| crystal | symmetry | theory | hole mass (harmonic mean over directions) [m_e] | shear modulus (Hill average) [GPa] | Young's modulus (Hill average) [GPa] | elastic constant C11 [GPa] | elastic constant C12 [GPa] |
|---|---|---|---|---|---|---|---|
| CsNa₂AsSe₄ | I4̄2m, tetragonal | r2SCAN | 1.582 | 8.20 | 21.62 | 40.15 | 18.02 |